When Ta8Al (I4/mmm, no. 139) is calculated with PBEsol, the net magnetic moment is 0.00 μB per atom. When RbMg4As2P (P4/mmm) is calculated with r2SCAN+rVV10, the net magnetic moment is 0.00 μB per atom. We ran HSE06 on NdY3Mo8O30 (P1) (remark: 4f moments left out) and found that its net magnetic moment is 0.00 μB per atom. We ran r2SCAN+rVV10 on Sc5HfN5 (C2/m, no. 12) and found that its net magnetic moment is 0.00 μB per atom. We ran r2SCAN on Cu2CdSnSeS3 (Cm, no. 8) and found that its net magnetic moment is 0.00 μB per atom. When Bi2WO4(TeO3)2 (C2/c, no. 15) is calculated with HSE06+D3, the net magnetic moment is 0.00 μB per atom. We ran r2SCAN on AgSn2P (R-3m, no. 166) and found that its net magnetic moment is 0.00 μB per atom. We ran r2SCAN+rVV10 on Li3Au (Fm-3m, no. 225) and found that its net magnetic moment is 0.00 μB per atom. When Cu7Ag (Fm-3m, no. 225) is calculated with r2SCAN, the net magnetic moment is 0.00 μB per atom. When DyPtAl (Pnma, no. 62) is calculated with r2SCAN (remark: 4f moments left out), the net magnetic moment is 0.00 μB per atom. When LiHg2AlTe4 (Pmn21, no. 31) is calculated with r2SCAN+rVV10, the net magnetic moment is 0.00 μB per atom. We ran r2SCAN on Cd16RuSi15N32 (P1) and found that its net magnetic moment is 0.00 μB per atom. When Ce2Te3 (Pnma, no. 62) is calculated with r2SCAN (remark: the magnetic order is undecided), the net magnetic moment is 0.00 μB per atom. We ran r2SCANh on MgHg2Cd2Te5 (I-4m2, no. 119) and found that its net magnetic moment is 0.00 μB per atom. We ran r2SCANh on Ca7Ag16SnSe16 (P-3m1, no. 164) and found that its net magnetic moment is 0.00 μB per atom. We ran r2SCAN+rVV10 on Mn5GeSi2 (Amm2, no. 38) and found that its net magnetic moment is 1.78 μB per atom.